Simulation summary

Task: estimate the GW (G0W0@HSE06) result for CsLiTeBrCl5 (P1).
Answer: calculated band gap Eg 5.12 eV

Q: What does HSE06 give for NiFBr (P21/m)?
A: The calculated band gap Eg is 3.33 eV.

Q: What does LDA give for monoclinic sulfur trioxide (P21/c, #14) (+2.25% (001) biaxial strain, out-of-plane dimension fixed)?
A: The calculated band gap Eg is 5.58 eV.

Task: estimate the HSE06 result for Ti2Ru3RhAl2 (I-4m2).
Answer: calculated band gap Eg 0.00 eV

Task: estimate the mBEEF result for Ba2Te2SeS (P1) (remark: doubtful: the k-mesh, or the interpolation on it, may be too coarse).
Answer: calculated band gap Eg 0.30 eV

Task: estimate the HSE06 result for trigonal mercury telluride (P3221, #154).
Answer: calculated band gap Eg 0.80 eV
As measured, HgTe (zincblende, F-43m) has a band gap of 0.0 eV (298 K, zero-gap, direct).

Task: estimate the PBEsol0 result for rhombohedral Ba4ClFN2 (R-3m, #166).
Answer: calculated band gap Eg 2.50 eV

Task: estimate the LDA result for monoclinic CaMg5Se6 (C2/m, #12) (at 4 GPa).
Answer: calculated band gap Eg 2.10 eV